DFT results

| crystal | symmetry | functional | plasma frequency [eV] | rms Fermi velocity [×10⁵ m/s] | resistivity times mean free path [×10⁻¹⁶ Ω m²] | lowest plasma frequency [eV] | highest plasma frequency [eV] | resistivity times mean free path along best axis [×10⁻¹⁶ Ω m²] |
|---|---|---|---|---|---|---|---|---|
| palladium copper telluride Pd₁₂Cu₆Te | R3̄ | r²SCAN | 3.12 | 2.72 | 16.0 | 3.06 | 3.24 | 14.4 |